Simulation summary

| formula | space group | system | theory | average outward displacement of the defect's nearest neighbors [Å] | max. displacement of host atoms [Å] |
|---|---|---|---|---|---|
| Hf4Co7Ge3Si3 | R3m | neutral Hf vacancy (V_Hf) (12-fold site), 34-atom cell | DFT (r2SCAN) | -0.070 | 0.188 |